[harmonic transition-state theory on optB88-vdW//rev-vdW-DF2] the reaction SiH4* → SiH3* + H* on Ru/Si-terminated CsCl-type RuSi(110) precovered with 6.2 CO per nm², 0.97 nm² cell (remark: the same calculation in rev-vdW-DF2 missed its lab check on clean surfaces' barriers; it may split as it lands): log10(k1/s⁻¹), forward step, T = 200 °C = 6.6, log10(k1/s⁻¹), forward step, T = 300 °C = 7.8, log10(k1/s⁻¹), forward step, T = 400 °C = 8.6
[PBEsol] Ta diffusion within the Σ5 symmetric tilt grain boundary with (310) boundary plane and [001] tilt axis in fcc Rh (remark: the same calculation in r2SCAN missed its lab check): energy of substitutional Ta above the most favourable Ta configuration there = 0.00 eV, energy of the Ta–vacancy complex on Rh sites above the most stable Ta configuration there = 1.44 eV, relative energy of the Ta interstitial or interstitialcy, referenced to the most stable Ta state there = 1.02 eV
[r²SCAN molecular dynamics] molybdenum disulfide, Mo primary knock-on atom (PKA), 2H polytype, bonded to 6 S, 150-atom cell at 0 K, at r2SCAN+rVV10's lattice, kicked about 3° off [-1010], 38° from pointing at a bonded neighbour, on a line that passes 1.5 Å from the S atom 1.9 Å ahead, one trajectory after a recoil of 42.8 eV: number of displaced atoms remaining (interstitial, off-site or antisite) = 2, number of replacement atoms (excluding antisites) = 0.00, final displacement of the primary knock-on atom = 3.2 Å
[RPBE on r²SCAN geometries] Na_i in amorphous Ni50Ta50, relaxed from the largest voids, mean over sites (remark: not checked against measurements; a learned potential made the glass): formation energy in the Na-rich limit (bulk Na reference) = 3.24 eV, insertion energy at the transition state of the easiest hop, with respect to bulk Na = 4.82 eV
[r2SCAN] SrO [Fm-3m], cleavage on the (111) plane, with a stepped cut in a cell of 7.30 × 7.30 Å at 60° (remark: not checked against measurements; may depend on the slab's thickness): work of cleavage into two relaxed surfaces with the energetically most favourable structure found at the r2SCAN level = 2.65 J/m^2
[r²SCAN + a Boltzmann size-effect model] MoPt2-type Pt2W, (110) top surface, current in that plane and perpendicular to [1-11], single crystal with fully diffuse surfaces (remark: not checked against measurements; its bulk resistivity comes from a calculation that missed its lab check): electrical resistivity at T = 295 K for a square cross-section interconnect line with 5 nm width = 45.9 micro-ohm cm, electrical resistivity at T = 295 K for a square cross-section interconnect line with 10 nm width = 34.1 micro-ohm cm, electrical resistivity at T = 295 K for a square cross-section interconnect line with 20 nm width = 27.9 micro-ohm cm
[r²SCAN with semicore states] a-In-Zn-O (cation ratio In:Zn = 1:3), Zn atom (bonded to 4 O at 1.92 to 2.11 Å), defect-free, quenched sample 5 (remark: such values missed their lab check; a learned potential made the glass): ⁶⁷Zn NQCC (C_Q) = 24.6 MHz
[PBEsol] β-Si3N4(0001) surface terminated with 6.0 NH2 and 6.0 NH per nm², band of the N-C stretch of CH3 bonded to N (mixed with the N-C stretch of CH2 bonded to C and N; C-C stretch of CH3 bonded to C; one mode per cell) at the reacting site after the step N-Hf(NH2)(NEtMe)2* + NH3 → N-Hf(NH2)2(NEtMe)* + HNEtMe (earlier: Hf(NEtMe)4 binds at N-H and loses NEtMe as HNEtMe, then NH3 replaces the grafted group's NEtMe with NH2, releasing HNEtMe), 1.5 nm² cell (remark: the product may have lower forms): mean length of the bonds involved in the stretch = 1.447 Å
[HSE06-D3(BJ)//r²SCAN+rVV10 with a ωB97M-V cluster correction] Ge(001)-(2×1):H surface, apart from the reacting sites, reaction GeH3Cl(g) → GeH3* + Cl* (dissociative adsorption) at the two atoms of one dimer (bare Ge and bare Ge), 2.56 nm² cell (remark: r2SCAN+rVV10 missed its lab check on barriers): activation energy from the adsorbed state = 0.63 eV, transition-state energy relative to the separated reactants = -0.14 eV, reverse activation energy = 1.97 eV, overall energy barrier (largest rise from any state to a later one) = 0.63 eV
[PBEsol ΔSCF on r²SCAN+rVV10 geometries] amorphous HfO2 with 6.7 OH groups/nm², Zr atom (in C6H18N3Zr; bonded to 3 N, and to 3 O of the surface) of the adsorbed product of the step O-H* + Zr(NMe2)4 → O-Zr(NMe2)3* + HNMe2, coverage 0.84 per nm² (remark: its lab check passed, but had no case like this; one small patch, and a learned potential made the glass; its calibration, in a metal, may not carry over; the product may have lower forms; less sure for a transition metal in a compound): Zr 3d5/2 binding energy (referenced to the vacuum level of the adsorbate-free surface, calibrated to one measured line) = 184.58 eV
[PBEsol on r²SCAN geometries] an extra La atom in amorphous W50Si20N30, relaxed from the largest voids, mean over sites (remark: not checked against measurements; a learned potential made the glass): formation energy in the La-rich limit (bulk La reference) = -1.56 eV
[r²SCAN+rVV10//rev-vdW-DF2] AlCl4 adsorbed on η2-CuAl(001) terminated by Al and Cu (axes b < c < a) (remark: the same calculation in rev-vdW-DF2 missed its lab check; some starts fell apart, so it may be short-lived): formation energy relative to Al(s), HCl(g) and H2(g) = -7.00 eV
[ωB97M-V/C-PCM//B3LYP-D4 with no outer waters and a literature proton hydration energy] aqueous-phase conversion of [Mg(C2HO4)(H2O)4]⁺ to [Mg(C2O4)(H2O)4] with release of H⁺, ligand, in any protonation state: oxalate (remark: the same calculation in ωB97M-V/SMD missed its lab check): pKa (25 °C) = 0.4
[HSE06] regular Si-Si bond with 2 added H atoms near the SiO2/Si0.75Ge0.25(001) interface, Si0.75Ge0.25 strained to Si, 1.6 Å into the Si0.75Ge0.25 from interface 1 (remark: one site in one model; includes a wider rearrangement of the stack; its depth differs with its charge; not checked against measurements): passivation reaction energy relative to H2 molecules, with the Fermi level at Si0.75Ge0.25 midgap (negative if exothermic) = 0.24 eV
[LAK ΔSCF on r²SCAN geometries] a-Ga-Zn-O (cation ratio Ga:Zn = 1:5), Zn atom (neighbours O at 1.96, 1.96, 2.00 and 2.17 Å; nearest metal Zn at 2.77 Å), defect-free, quenched sample 7 (remark: not checked against measurements; a learned potential made the glass): Zn 2p BE shift vs. mean Zn BE of the defect-free film = 0.07 eV
[harmonic transition-state theory on rev-vdW-DF2] HCOOH(a) → HCO(a) + OH(a) on Ru(0001) precovered with 4.9 × 10¹⁴ C2H5/cm², 1.02 nm² cell (remark: this method missed its lab check on clean surfaces' barriers; the layer has a lower arrangement that the search missed; the search may have missed a lower arrangement of the layer; any barrier to entering the layer is left out): log10 γ (reaction probability per gas-phase collision with the surface, no blocking by the layer, 300 °C) = -1.3